First-principles data

crystal & space group & theory & result \\
\hline
Ba$_{2}$Al$_{3}$Ge & Pmm2, No. 25 & r2SCAN & nearest neighbours (Al–Ge) 2.55 Å; nearest neighbours (Al–Al) 2.58 Å; nearest neighbours (Ba–Al) 3.63 Å; nearest neighbours (Ba–Ge) 3.65 Å \\
DyIrGe$_{2}$ & Immm, No. 71 & r2SCAN & interband ε2 (0.5 eV) 47; interband ε2 (0.75 eV) 27; interband ε2 (1 eV) 24; interband ε2 (1.25 eV) 19; interband ε2 (1.5 eV) 15; interband ε2 (2 eV) 14 \\
Ti$_{8}$ON$_{4}$ & P$\bar{4}$m2, No. 115 & r2SCAN & colour CIELAB (L*) 79; colour CIELAB (a*) 1; colour CIELAB (b*) 2; colour CIELAB (C*) 3 \\
Pd$_{3}$Pt & I4/mmm, No. 139 & r2SCAN & mean Bader basin volume (Pd) 14.4 Å³; mean Bader basin volume (Pt) 16.9 Å³ \\
MgNi$_{6}$Ga$_{5}$ & Cmmm, No. 65 & r2SCAN & resistivity times mean free path along worst axis 9.62 ×10⁻¹⁶ Ω m² \\
KTl$_{2}$NpF$_{8}$ & I$\bar{4}$m2, No. 119 & r2SCAN+U & nearest neighbours (Np–F) 2.20 Å; nearest neighbours (K–F) 2.74 Å; nearest neighbours (Tl–F) 2.77 Å \\
Y$_{2}$Ga$_{3}$Ge$_{2}$ & C2/m, No. 12 & r2SCAN & electrons per atom (filled shells, Ge 4s) 1.3; band centre from the Fermi level (filled shells, Ge 4s) -8.92 eV; electrons per atom (filled shells, Ge 4p) 2.8; band centre from the Fermi level (filled shells, Ge 4p) -3.34 eV \\
TiMo2Te6 & C2/m & HSE06 & computed band gap with spin-orbit coupling 0.00 eV \\
Y$_{4}$Bi$_{2}$PSe & P2/m, No. 10 & r2SCAN+rVV10 & colour CIELAB (L*) 64; colour CIELAB (a*) 1; colour CIELAB (b*) -6; colour CIELAB (C*) 6 \\
Ta$_{8}$W$_{2}$Ru & C2/m, No. 12 & r2SCAN & states at the Fermi level per eV per atom of its element (Ta 5d) 0.71; states at the Fermi level per eV per atom of its element (W 5d) 0.50; states at the Fermi level per eV per atom of its element (Ru 4d) 0.30 \\
C$_{12}$H$_{16}$N$_{2}$O$_{5}$ & P$\bar{1}$, No. 2 & r2SCAN+rVV10 & nearest neighbours (H–N) 1.01 Å; nearest neighbours (H–O) 1.01 Å; nearest neighbours (C–H) 1.08 Å; nearest neighbours (C–O) 1.22 Å; nearest neighbours (C–N) 1.33 Å; nearest neighbours (C–C) 1.39 Å \\
Y$_{6}$SnSb$_{2}$ & P$\bar{6}$2m, No. 189 & r2SCAN+rVV10 & log moment slope with log volume 1.52; hydrostatic bulk modulus 64.2 GPa \\
Sr$_{3}$Ta$_{2}$VO$_{9}$ & P$\bar{3}$m1, No. 164 & HSE06 & sizes of the largest moments within atomic spheres (V) 2.01 μB \\
CaSb$_{4}$Te$_{7}$ & P$\bar{3}$m1, No. 164 & r2SCAN+rVV10 & energy above hull 21 meV/atom; cohesive energy 2.98 eV/atom; density 5.98 g/cm³; formation energy with spin-orbit coupling -0.397 eV/atom \\
Sr$_{3}$Rh$_{2}$Ga & Pnma, No. 62 & r2SCAN & field gradient Vzz (Ga) 10.0 ×10²¹ V/m²; field gradient's asymmetry (Ga) 0.17; quadrupole coupling size (Ga) 41.3 MHz; highest NQR line (Ga) 20.8 MHz \\
KNa$_{3}$Au$_{2}$As$_{2}$ & Pm, No. 6 & r2SCAN with spin–orbit coupling & valence spin splitting 0.00 meV; conduction spin splitting 19 meV; conduction spin splitting coefficient α 0.84 eV Å \\
SrSb & P6$_{3}$/mmc, No. 194 & r2SCAN+rVV10 & interband ε2 (3 eV) 2.6; interband ε2 (5 eV) 9.5 \\
Ba$_{2}$Sr$_{5}$Sb$_{3}$O$_{2}$ & I4/mmm, No. 139 & r2SCAN+rVV10 & magnetic moment 0.1 μB/atom \\
C$_{4}$H$_{4}$Br$_{2}$CuN$_{8}$O$_{6}$ & P2$_{1}$/c, No. 14 & r2SCAN+rVV10 & electrons per atom (filled shells, Cu 3d) 9.2; band centre from the valence band top (filled shells, Cu 3d) -2.19 eV; electrons per atom (filled shells, C 2p) 2.4; band centre from the valence band top (filled shells, C 2p) -6.19 eV; electrons per atom (filled shells, O 2p) 4.7; band centre from the valence band top (filled shells, O 2p) -3.15 eV \\
Na$_{2}$Cu$_{2}$NpTe$_{4}$ & P$\bar{1}$, No. 2 & r2SCAN+rVV10 & computed least direct gap 0.51 eV; computed band gap with spin-orbit coupling 0.40 eV \\
PdPtZnAl & F$\bar{4}$3m, No. 216 & r2SCAN & unscreened plasma energy of free electrons 8.16 eV; lowest plasmon 19.32 eV; plasmonic quality −ε1/ε2 at 633 nm 1.7; sunlight absorbed by an opaque piece 25 %; daylight through a 10 nm film 54 %; mean interband ε2 from 800 to 2500 nm 9.3 \\
C22H18CoN2O10 & P-1 & r2SCAN+rVV10 & electrons per atom (filled shells, N 2p) 3.6; band centre from the valence band top (filled shells, N 2p) -5.31 eV; electrons per atom (filled shells, H 1s) 0.6; band centre from the valence band top (filled shells, H 1s) -7.16 eV; electrons per atom (filled shells, Co 3d) 7.2; band centre from the valence band top (filled shells, Co 3d) -1.82 eV \\
Ti$_{3}$W & Cmcm, No. 63 & r2SCAN & absorption of a small sphere in water (400 to 700 nm) 14 μm²/μm³; absorption of a small sphere in water (700 to 1350 nm) 4.5 μm²/μm³ \\
NaTlPu2Cl8 & P2/m & r2SCAN+rVV10 shifted to the HSE06 gap & onset of direct absorption at 1 per μm 4.69 eV; computed onset above band gap 1.32 eV; onset of direct absorption at 10 per μm 5.89 eV; direct absorption at 589 nm 0.00 per μm; efficiency of an ideal solar cell 0.5 μm thick by direct absorption 0.2 % \\